crystal & space group & system & functional & result \\
\hline
tetragonal Sc$_{2}$CuIn & P4/mmm, #123 & in the Sc$_{2}$AuIn lattice & PBEsol & near-Fermi-level density of states (DOS, window half-width ≈ 0.2 eV) 0.894 states/eV per atom; mean Fermi speed 2.946 10⁵ m/s; ħω_p (directional average) 3.767 eV; bare in-plane plasma frequency ω$_{p}$,ab 3.887 eV; unscreened plasma frequency along c 3.515 eV; mean ρ$_{0}$ × λ over crystal directions 13.48 10⁻¹⁶ Ω m² \\
tetragonal FeSi$_{2}$ & P4/mmm, #123 & uniaxially strained by +2% along [001] & r2SCAN & near-Fermi-level density of states (DOS, window half-width ≈ 0.2 eV) 0.383 states/eV per atom; mean Fermi speed 2.631 10⁵ m/s; strain energy E$_{s}$ 6.562 meV/atom; uniaxial normal stress (compression negative) 8.504 GPa \\
tetragonal LiYSn$_{2}$ & I4/mmm, #139 & - & r2SCAN & near-Fermi-level density of states (DOS, window half-width ≈ 0.2 eV) 0.313 states/eV per atom; mean Fermi speed 6.849 10⁵ m/s; ħω_p (directional average) 4.499 eV; bare in-plane plasma frequency ω$_{p}$,ab 4.865 eV; unscreened plasma frequency along c 3.660 eV; mean ρ$_{0}$ × λ over crystal directions 19.90 10⁻¹⁶ Ω m² \\
orthorhombic VRu$_{3}$ & Pmm2, #25 & - & LDA & near-Fermi-level density of states (DOS, window half-width ≈ 0.2 eV) 1.008 states/eV per atom; mean Fermi speed 3.250 10⁵ m/s \\
rhombohedral Nb$_{2}$V$_{3}$Al & R-3m, #166 & under biaxial strain of -1.2% in the (11-20) plane & r2SCAN & near-Fermi-level density of states (DOS, window half-width ≈ 0.2 eV) 0.995 states/eV per atom; strain energy E$_{s}$ 3.565 meV/atom; mean in-plane normal stress in the tension-positive convention -3.253 GPa \\
HfNb2Si2C5 & P3m1 & - & HSE06 & near-Fermi-level density of states (DOS, window half-width ≈ 0.2 eV) 0.290 states/eV per atom \\
AlPbP & P3m1 & - & WC & near-Fermi-level density of states (DOS, window half-width ≈ 0.2 eV) 0.451 states/eV per atom \\
HfTaGaC & P-3m1 & - & MS1 & near-Fermi-level density of states (DOS, window half-width ≈ 0.2 eV) 0.278 states/eV per atom \\